DFT results

| Formula | Space group | Method | B0 [GPa] |
|---|---|---|---|
| ReAlPb | I4mm | DFT (PBEsol) | 140 |